DFT results

Crystal; Symmetry; System; Theory; A_iso(¹³C) [MHz]; b(¹³C) (where A∥ = a + 2b) [MHz]; net unpaired spin inside the atomic Voronoi polyhedron [electrons]; net s-electron spin within the atom's projector augmented-wave sphere [electrons]; Np↑ − Np↓ in the atom's PAW sphere [electrons]
4H-SiC; P63mc; interstitial C next to interstitial C, 4H polytype, charge +1, spin 1/2, about Cs symmetry, nucleus: C with 2 C at 1.32 to 1.39 Å and 1 Si at 1.78 Å, part of the defect and with the most spin; hybrid DFT (HSE06); 8.87; 26.5; 0.209; 0.006; 0.142